Simulation summary

Task: estimate the r2SCAN+rVV10 result for the etch step (*O)2Si(OH)2 + HCOOH(g) → (*O)Si(OCHO)(OH)2 + *OH (HCOOH breaking the Si-O back bond; once the site has reacted with 1 H2O) on α-cristobalite SiO2(101) with 4.9 single silanols per nm² (1.63 nm² cell) (remark: charges from the smooth valence density).
Answer: total QTAIM charge of the gas-derived atoms at the transition state 0.00 e and total Bader charge of the gas-derived atoms in the adsorbed product state -0.11 e

Q: What does r2SCAN+rVV10 give for the etch step (*N)2(*NH)SiCl + HCl(g) → (*N)2SiCl2···*NH2 (HCl adding across the Si-N back bond (to *NH)) on β-Si3N4(0001) with Cl and NH coverages of 6.0 and 6.0 nm⁻² (1.50 nm² cell) (remark: charges from the smooth valence density)?
A: The total QTAIM charge of the gas-derived atoms at the transition state is -0.18 e and the total Bader charge of the gas-derived atoms in the adsorbed product state is -0.24 e.

Task: estimate the r2SCAN+rVV10 result for the etch step *AlF + HF(g) → *AlF-F + H (on 1 N) (HF splitting its H-F bond) on AlN(0001), with three F for every four top Al atoms (at a site with one N that starts bonded to Al at 1.91, Al at 1.91, Al at 1.91 and Al at 1.91 Å, 1.00 nm² cell) (remark: the polar slab has an unscreened field; the saddle covers only a later part of the step; charges from the smooth valence density).
Answer: total QTAIM charge of the gas-derived atoms at the transition state -0.15 e